| Crystal | Space group | Case | Theory | Result |
|---|---|---|---|---|
| Bi3In4Sb | I-42m, #121 | - | r2SCAN+rVV10 | formation enthalpy -0.08 eV/atom |
| Co3MnTa2 | P6_3/mmc, #194 | (11-20) surface plane | r2SCAN+rVV10 | surface energy 3.07 J/m^2 |
| MnCrAsF | Pmmn, #59 | - | r2SCAN+rVV10 | largest local moment 3.99 Bohr magnetons; saturation magnetic polarisation J_s 0.00 T; modulus of the electron spin polarization P(E_F) 0.00 %; energy advantage of parallel spin alignment over the best alternative arrangement -172 meV per magnetic atom |
| V3LiSe4 | P-43m, #215 | - | r²SCAN | atomic volume 23.7 Å³ per atom |